According to PBEsol, Ca2 Cd1 Pt2 [Immm] (remark: not checked against measurements) has a (ħω_p,a)² of 31.8 eV², a ħ²ω_p² (Drude, E ∥ b) of 25.7 eV² and a cc component of the squared intraband plasma frequency, (ħω_p,cc)² of 17.8 eV².